Ru(0001), with a quarter layer of O in hcp hollows (2×2), Cl atom (bonded to Ta, and to Ru of the surface; one of 2 alike) of intact adsorbed TaCl5, coverage 0.99 per nm²
functional: r²SCAN on r²SCAN+rVV10 geometries
ground-state Bader charge of Cl: -0.54 e
Bader charge of Cl with the core hole (hole charge included): 0.00 e
core-hole-induced increase in the adsorbate's Bader electron count (overestimates CT): 0.64

α-quartz SiO2 in P3221, Cr on Si's site, net spin 3 μB at charge -1 and 4 μB at charge -2, in a metastable form at charge -2
functional: HISS
remark: this method missed its lab check
(-/2-) level relative to the valence band maximum: 7.85 eV
(-/2-) level's depth below the conduction band minimum: 1.12 eV

intermediate species in In–N bond rupture via HF attack on In(OH)F(H2O)-NHIn(OH)2(H2O) (a molecular model of InN) in aqueous medium, 3 further explicit waters, etchant at 1 mol/L, a path on which the metal first binds the new group; at this point: with the bond whole and a new group other than water on the metal
functional: B3LYP-D4/C-PCM
In-N bond distance (bond to the leaving group): 2.202 Å

an isolated pair of neutral Mo and Pb atoms, lowest electronic state found, spin-unrestricted
functional: scalar-relativistic r²SCAN
number of spin-up minus spin-down electrons with the atoms 1.6 Å apart: 4
number of spin-up minus spin-down electrons with the atoms 1.8 Å apart: 4

the gas-phase ion-pair formation e⁻ + AsOF3 → AsOF2⁺ + F⁻ + e⁻
functional: ωB97M-V//ωB97X-D3(BJ)
remark: not checked against measurements
thermochemical reaction threshold ΔE(0 K): 11.95 eV

monoclinic HfO2 in P21/c, W on Hf's site, charge +1, spin 1/2, about C1 symmetry, nucleus: Hf with 7 O at 2.03 to 2.24 Å, 3.3 Å from the atom with the most spin
functional: HSE06 hybrid DFT
Voronoi atomic spin population ρ: 0.001 electrons

beta-gallium oxide in C2/m, monoclinic, defect pair of N substituting for O and C substituting for O, charge +1, on the O site with 3 Ga at 1.84 to 1.94 Å, atom: C with 1 N at 1.30 Å and 2 Ga at 1.96 to 2.06 Å, part of the defect
functional: HSE06 ΔSCF on r²SCAN geometries
remark: such values missed their lab check
C 1s core-level binding energy shift relative to interstitial C in charge state +4: -7.83 eV

P42/nmc tetragonal HfO2, Mg on 3.12% of cation sites, compensating O vacancies on 1.56% of O sites, -3% biaxial strain relative to the polar phase's (001) plane, lowest-energy orientation for this phase, one Hf31MgO63 SQS cell
functional: HSE06 on r²SCAN+rVV10 geometries
remark: the same calculation in r2SCAN+rVV10 missed its lab check; the tetragonal cell is distorted, and is tetragonal only on average
energy referenced to the polar Pca21 film: 10.8 meV per formula unit

clean Rh(111) surface, surface Rh atom (bonded to 9 Rh, and to Cl and Si of the adsorbate; 0.1 Å above the adsorbate-free surface's top heavy atom) beside reacted SiH2Cl2 (split into Cl2Si (on Rh) and 2 × H (on Rh)), θ = 1.01 nm⁻²
functional: r²SCAN ΔSCF on r²SCAN+rVV10 geometries
remark: its lab check passed, but had no case like this; other products may be lower
EB(Rh 3d5/2) (EF = 0, calibrated to one experimental line): 306.95 eV
EB(Rh 3d5/2) − EB(substrate Rh 3d5/2): -0.27 eV
Rh 3d5/2 XPS shift due to initial-state effects, measured from the substrate's own peak: -0.35 eV
final-state contribution to the Rh 3d5/2 core-level shift relative to the substrate peak: 0.08 eV

gaseous dimethoxydimethylsilane (SiMe2(OMe)2), Si atom (bonded to 2 O and 2 C), isolated gas-phase molecule
functional: RPBE ΔSCF on r²SCAN+rVV10 geometries
silicon 2p3/2 ionisation energy referred to the vacuum level and calibrated against one measured line: 106.70 eV
ΔBE(Si 2p3/2) vs. gas-phase SiH4 (reference Si bonded to 4 H): -0.40 eV

amorphous Si28B24N54C8H10 cell representing SiBCN with 8 at.% H, reaction Si-N + NH3 → Si-NH2 + H-N of one molecule with one Si-N bond, molecule still intact beside one typical 1.75 Å bond, original first shell of the target Si: 4 N, of the leaving N: 3 Si at 99° and 125° to the bond
functional: r²SCAN+rVV10
remark: the glass is a bond-switching model
Si···N separation of the attacked centre and the leaving atom: 1.75 Å
separation between the Si under attack and the incoming molecule's N: 4.30 Å
N–H distance (N from the molecule, H the transferred atom): 1.02 Å
interatomic distance between the departing N and the migrating H: 4.33 Å

reactant complex of the gas-phase ligand exchange WH2Cp2 + AlH3 → WH3Cp + AlH2Cp, multiplicity = 1
functional: PBE0-D3(BJ)//ωB97X-D3(BJ)
remark: not checked against measurements; strong spin-orbit coupling is left out
298 K enthalpy referenced to the isolated reactants: -102.0 kJ/mol